Simulation summary

Calculations on an O atom (bonded to 1 In, 1 Ga and 1 Zn; to 2 In and 1 Zn without the defect; 1.87 Å from the defect) at interstitial H (charge -1; as a hydroxyl; nearest metals Zn at 2.3 Å, Zn at 2.6 Å, Zn at 2.6 Å, In at 2.7 Å and Zn at 2.9 Å) in amorphous phase of InGaZnO4 (3 K/ps quench) with HSE06 on r²SCAN geometries (remark: such values missed their lab check; a learned potential made the glass; metals trap two of the electrons, and in HSE06 such forms are almost never as stable as charge +1; includes a lasting rearrangement of the glass) yield a ¹⁷O quadrupolar coupling constant C_Q of 2.80 MHz.